According to HSE06, W on Si's site near the interface of pseudomorphic Si0.75Ge0.25 on Si(001) (2.1 Å into the Si0.75Ge0.25 from interface 1, at a site bonded to 4 Si) (remark: one site in one model; shallow levels aren't counted) has a stable charge with the Fermi level at the VBM of Si0.75Ge0.25 of 0.00 e and a stable charge with the Fermi level at the CBM of Si0.75Ge0.25 of -1 e. At the HSE06 level, an O vacancy with added N near the interface of HfO2/SiO2 on Si0.75Ge0.25(001) strained to Si (0.1 Å into the amorphous SiO2 from interface 1, the upper (001) face of Si0.75Ge0.25 against SiO2) (remark: one site in one model; shallow levels aren't counted) shows a stable charge with the Fermi level at the VBM of Si0.75Ge0.25 of 0.00 e and a stable charge with the Fermi level at the CBM of Si0.75Ge0.25 of -1 e. According to HSE06, an O vacancy with added H near the interface of SiO2 on Si0.75Ge0.25(110) strained to Si (0.3 Å into the amorphous SiO2 from interface 1) (remark: one site in one model; shallow levels aren't counted) has a stable charge with the Fermi level at the VBM of Si0.75Ge0.25 of 1 e and a stable charge with the Fermi level at the CBM of Si0.75Ge0.25 of -1 e.